Computed values

Within PBEsol, monoclinic intermetallic TaW in P2/m, no. 10 is found to have a near-Fermi-level density of states (DOS, window half-width ≈ 0.2 eV) of 0.770 states/eV per atom.

orthorhombic hafnium niobium selenide (Hf2NbSe6) in Immm, no. 71 was studied in revPBE, where its near-Fermi-level density of states (DOS, window half-width ≈ 0.2 eV) equals 0.807 states/eV per atom.

Within PBE+D3(BJ), hexagonal titanium molybdenum selenide (TiMoSe4) in P-6m2, no. 187 (-1.5% uniaxial strain along [0001]) is found to have a near-Fermi-level density of states (DOS, window half-width ≈ 0.2 eV) of 0.236 states/eV per atom, an E(ε) − E(0) of 0.884 meV/atom and a uniaxial tensile stress (negative in compression) of -0.958 GPa.

Within revPBE, tetragonal titanium molybdenum nitride (TiMoN) in I-4m2, no. 119 is found to have a near-Fermi-level density of states (DOS, window half-width ≈ 0.2 eV) of 0.518 states/eV per atom.

trigonal Re2Se3Te in P3m1, no. 156 was studied in r²SCAN+rVV10, where its near-Fermi-level density of states (DOS, window half-width ≈ 0.2 eV) equals 0.621 states/eV per atom, its spin polarisation in the vicinity of the Fermi level equals 34.11 % and its maximum local spin moment equals 0.892 Bohr magnetons.

PtCuAl in P3m1 was studied in WC, where its near-Fermi-level density of states (DOS, window half-width ≈ 0.2 eV) equals 0.453 states/eV per atom and its average band velocity magnitude at EF equals 6.851 10⁵ m/s.

Within PBE, rhombohedral cadmium manganese oxide (CdMnO2) in R-3m, no. 166 (+0.75% biaxial strain in the (0001) plane) (remark: not the ground state; doubtful) is found to have a near-Fermi-level density of states (DOS, window half-width ≈ 0.2 eV) of 0.153 states/eV per atom and a spin polarisation in the vicinity of the Fermi level of 84.53 %.

trigonal Ge3C in P3m1, no. 156 was studied in revTPSS, where its near-Fermi-level density of states (DOS, window half-width ≈ 0.2 eV) equals 0.169 states/eV per atom.

Within PBEsol, TeSe3 in P4/mmm (+1.6% uniaxial strain along [001], other dimensions held) is found to have a near-Fermi-level density of states (DOS, window half-width ≈ 0.2 eV) of 0.517 states/eV per atom and a uniaxial tensile stress (negative in compression) of 1.917 GPa.

Within PBEsol, monoclinic zirconium tantalum vanadium silicide (ZrTaVSi6) in P2, no. 3 is found to have a near-Fermi-level density of states (DOS, window half-width ≈ 0.2 eV) of 0.267 states/eV per atom.

Within PBE, cubic intermetallic La3Tl in Pm-3m, no. 221 (+1.5% biaxial strain in the (001) plane, other dimensions held) is found to have a near-Fermi-level density of states (DOS, window half-width ≈ 0.2 eV) of 1.330 states/eV per atom.

Within PBEsol, B2 MgAg is found to have a near-Fermi-level density of states (DOS, window half-width ≈ 0.2 eV) of 0.286 states/eV per atom, an average band velocity magnitude at EF of 12.86 10⁵ m/s, an isotropic shear modulus μ (Hill approximation) of 30.58 GPa, a Young's modulus (Voigt–Reuss–Hill average) of 80.44 GPa, a C11 of 88.65 GPa and a C12 of 64.39 GPa. In the lab, it shows a C11 of 84 GPa (B2, single crystal, 298 K) and a C12 of 56 GPa (B2, single crystal, 298 K).

monoclinic tantalum telluride (Ta3Te4) in C2/m, no. 12 was studied in r²SCAN+SOC, where its near-Fermi-level density of states (DOS, window half-width ≈ 0.2 eV) equals 0.491 states/eV per atom.

C54 TiGe2 (+1.5% shear strain between [001] and [010]) was studied in LDA, where its near-Fermi-level density of states (DOS, window half-width ≈ 0.2 eV) equals 0.358 states/eV per atom.

rhombohedral intermetallic IrRhCo2 in R-3m, no. 166 was studied in PBE, where its near-Fermi-level density of states (DOS, window half-width ≈ 0.2 eV) equals 1.441 states/eV per atom, its average band velocity magnitude at EF equals 3.514 10⁵ m/s, its spin polarisation in the vicinity of the Fermi level equals -13.55 % and its maximum local spin moment equals 1.569 Bohr magnetons.

Within PBEsol, TaVC2 in P4/mmm is found to have a near-Fermi-level density of states (DOS, window half-width ≈ 0.2 eV) of 0.489 states/eV per atom, an average band velocity magnitude at EF of 5.306 10⁵ m/s, an isotropic shear modulus μ (Hill approximation) of 226.6 GPa, a Young's modulus (Voigt–Reuss–Hill average) of 552.7 GPa, a C11 of 622.7 GPa and a C12 of 244.8 GPa.